{"compound": "one Ru adatom on O/Mo(110) (θ_O = 0.5 ML, 2×1 order, O in threefold hollows)", "method": "r2SCAN+rVV10", "d_TS(ad–Mo), shortest, lowest-barrier hop [angstrom]": 2.24, "height above the topmost atom of the clean surface at the saddle point of the lowest-barrier hop [angstrom]": 0.70, "q_Bader at the saddle point of the easiest hop [e]": -0.19, "adatom local spin magnetic moment, magnitude, by Hirshfeld analysis at the saddle of the minimum-barrier hop [Bohr magnetons]": 0.84}
{"compound": "single Mo atom adsorbed on a two-monolayer pseudomorphic Mo film on W(110)", "method": "r2SCAN+rVV10", "remark": "the added element's arrangement is assumed", "d_TS(ad–Mo), shortest, lowest-barrier hop [angstrom]": 2.33, "height above the topmost atom of the clean surface at the saddle point of the lowest-barrier hop [angstrom]": 1.82, "q_Bader at the saddle point of the easiest hop [e]": -0.08, "adatom local spin magnetic moment, magnitude, by Hirshfeld analysis at the saddle of the minimum-barrier hop [Bohr magnetons]": 0.00}